First-principles data

| Crystal | Space group | Method | Remark | Energy of mixing from SrTiO3 and SrZrO3 in the P4/mbm structure [meV/atom] |
|---|---|---|---|---|
| Sr2ZrTiO6 | P4/m | HSE06 | doubtful: it includes the strain energy of another functional's geometry | 23.59 |